DFT results

Task: estimate the r2SCAN result for CdSnTe2 [#123] (using the PbSnTe2 cell parameters).
Answer: elastic modulus C13 12.80 GPa, elastic modulus C33 56.25 GPa, elastic modulus C44 16.74 GPa, νH 0.226, longitudinal wave velocity of the polycrystalline aggregate 2.943 km s⁻¹ and S-wave velocity of the polycrystalline material 1.750 km s⁻¹

Task: estimate the optB88-vdW result for W2Ti2S3Te5 [#156].
Answer: E_form -0.63 eV/atom